DFT results

YAu2Si2 in I4/mmm, +2.25% shear strain between [110] and [001]
functional: hybrid DFT (HSE06)
remark: without LO-TO splitting
highest zone-center phonon: 497 cm-1

Cu1 Hf1 In1 Pd1 in F-43m
functional: SevenNet-l3i5 (machine-learned potential)
remark: without LO-TO splitting
highest zone-center phonon: 159 cm-1

Cr1 Ni3 Zn2 in P4/mmm
functional: PET-OMat-S (machine-learned potential)
remark: without LO-TO splitting
highest zone-center phonon: 284 cm-1

Pd1 Rh2 Zn3 in P4/mmm, at 4 GPa
functional: DFT (r2SCAN)
remark: without LO-TO splitting
highest zone-center phonon: 236 cm-1

LaCuO3 in R-3c, -1.5% biaxial strain in the (10-10) plane
functional: PET-OMAD-S (machine-learned potential)
remark: without LO-TO splitting
highest zone-center phonon: 532 cm-1

In1 Sb1 Te3 in P2_1/m
functional: DFT (PBEsol)
remark: without LO-TO splitting
highest zone-center phonon: 173 cm-1

B19 MoRh in Pmma
functional: vdW-DF3-opt1
remark: without LO-TO splitting
highest zone-center phonon: 222 cm-1

As2 Ba1 Cu2 in P4/nmm, on the lattice of BaCu2Sb2
functional: DFT (PBEsol)
remark: without LO-TO splitting
highest zone-center phonon: 161 cm-1